crystal & symmetry & case & method & remark & surface energy γ [J/m²] \\
\hline
ZrYTe & I4/mmm & (001)-oriented surface & r2SCAN+rVV10 & - & 1.2 \\
Sn$_2$NiSr & Cmcm & (110)-oriented surface, no spin & DFT (PBE) & - & 0.6 \\
AlRbGe & P4/nmm & (001)-oriented surface & r2SCAN meta-GGA & - & 0.1 \\
Li3P & Fm-3m & (331) surface & r2SCAN+rVV10 & - & 0.8 \\
Ti2AlN & P63/mmc & (0001) surface & r2SCAN meta-GGA & - & 2.4 \\
Ga$_5$Y$_4$Ba & Cmcm & (010)-oriented surface & DFT (PBE) & - & 0.2 \\
Cu$_2$PbO$_2$ & C2/c & (110)-oriented surface, another cut & r2SCAN+rVV10 & may be polar & 0.9 \\
Zr3Mo2Ga3B & P63/mcm & (11-20) surface & r2SCAN meta-GGA & - & 2.0 \\
IrOsLu$_2$ & Fm$\bar{3}$m & (311)-oriented surface & r2SCAN meta-GGA & - & 1.9 \\
zeta′-SnAu$_5$ & - & (01$\bar{1}$2)-oriented surface & DFT (PBE) & - & 0.6 \\
cubic inverse perovskite Ca$_3$SiO & - & (100)-oriented surface & DFT (PBE) & - & 0.9 \\
Be$_2$PtNi & Fm$\bar{3}$m & (111)-oriented surface, no spin & DFT (PBE) & - & 2.2 \\
IrSi & P63/mmc & (10-12) surface & DFT (PBE) & perhaps lowered by a distortion & 1.6 \\
Zr$_{11}$Te$_8$ & C2/m & (101)-oriented surface & r2SCAN+rVV10 & - & 0.4 \\
PtGeAs & Pbca & (001) surface, another cut & r2SCAN+rVV10 & - & 1.2 \\
GaBaSiH & P3m1 & (10$\bar{1}$1)-oriented surface & r2SCAN+rVV10 & may be polar & 0.9 \\
B2 thorium monoarsenide & - & (110)-oriented surface & DFT (PBE) & - & 0.9 \\
half-Heusler SnPtTi & F$\bar{4}$3m & (111)-oriented surface & r2SCAN+rVV10 & - & 1.9 \\
RhLaSb & F$\bar{4}$3m & (100)-oriented surface & r2SCAN meta-GGA & - & 0.7 \\
PdBi & Cmcm & (111) surface & r2SCAN meta-GGA & - & 0.5 \\
PtPdMg & Cmmm & (201)-oriented surface & r2SCAN meta-GGA & - & 1.6 \\
RbBaNi4As4 & P4/mmm & (001) surface, no spin & DFT (PBE) & - & 0.3 \\
SnLa$_2$Sb$_3$ & P$\bar{4}$m2 & (001)-oriented surface & r2SCAN+rVV10 & - & 0.6 \\
spinel CdY$_2$Se$_4$ & Fd$\bar{3}$m & (100)-oriented surface & r2SCAN+rVV10 & - & 0.7 \\